Calculated properties

C2N4O4Se3 (C2/c, No. 15); revPBE0; theoretical band gap 2.56 eV
MnCr2SiSe6 (R3); MACE-MPA-0 (machine-learned potential); V/N 20.4 Å^3/atom